Computed values

v2-sregTM gives the (110) surface of HfRhPdSn in F-43m (9.2 Å film) a near-Fermi-level density of states (DOS, window half-width ≈ 0.2 eV) of 0.658 states/eV per atom.
SG4 gives $\mathrm{In_{Hg}}$ in monoclinic ZnHgCdS$_{3}$ in P2$_{1}$ (1 in 6) (remark: doubtful: it includes the strain energy of another functional's geometry) an energy of substitution of 0.0 eV.
GGA-PBEsol gives Pb substituting for Al in PdAl2 in Fm-3m (1 in 32) (remark: doubtful) a near-Fermi-level density of states (DOS, window half-width ≈ 0.4 eV) of 0.332 states/eV per atom.
GGA-PBEsol gives the (10$\bar{1}$0) hexagonal Ni$_{3}$LaSi$_{2}$ surface in P6$_{3}$/mmc (3.4 Å film) a surface energy σ of 2.0 J m⁻².
GGA-PBEsol predicts that tetragonal UGeTe in I4/mmm has an a of 4.072 angstrom, a unit-cell parameter c of 16.86 angstrom, a calculated density of 10.42 g/cm3, a mean nearest-neighbour distance of 2.947 angstrom and a shortest interatomic distance of 2.879 angstrom. In experiments on it, a = 4.11, c = 17.599 Å (UGeTe type, X-ray powder diffraction) and the density is 9.81 g/cm³ (tetragonal, X-ray density).
MS-B86bl gives the (100) surface of MnNiCu2 in I-4m2 (7.2 Å film) a calculated bandgap of 0.0 eV.
PBEsol+D3 predicts that the (1 0 0) tetragonal InMg$_{2}$NaSe$_{4}$ surface in I$\bar{4}$2m (6.2 Å film) has a calculated minimum vertical band gap of 1.445 eV.
r2SCAN+SOC predicts that the (11$\bar{2}$0) rhombohedral Al$_{4}$GaP$_{2}$As$_{3}$ surface in R3m (5.9 Å film) has an IP of 5.6 eV.
r2SCAN meta-GGA predicts that orthorhombic MoW$_{6}$Nb in Cmmm has an a of 6.354 angstrom, a lattice parameter b of 9.002 angstrom and a unit-cell parameter c of 4.499 angstrom.
HSE06 hybrid DFT gives Na2MgAlF7 in Imma a calculated widest band gap in the vicinity of the Fermi level of 9.074 eV and a calculated energy gap between occupied and unoccupied states of 9.074 eV.
DFT-LDA gives Al substituting for Hf (10-fold site) in Hf3Te2 in I4/mmm (16.7% Al) a near-Fermi-level density of states (DOS, window half-width ≈ 0.4 eV) of 0.578 states/eV per atom.
HSE06 hybrid DFT predicts that $\mathrm{P_{O}}$ (site 1 of 4) in monoclinic Ga$_{4}$CaO$_{7}$ in C2/c (1 in 14) has a calculated energy gap between occupied and unoccupied states of 0.000 eV.